MnFeNiAs (space group Cmcm)
functional: r2SCAN
mean atomic volume: 14 A^3/atom

VReO6 (space group Cm)
functional: r2SCAN+rVV10
mean atomic volume: 14 A^3/atom

K$_2$MgZnF$_6$ (space group P4/mmm)
functional: HSE06
mean atomic volume: 13 A^3/atom

RbPtAs (space group P21/c)
functional: r2SCAN
mean atomic volume: 28 A^3/atom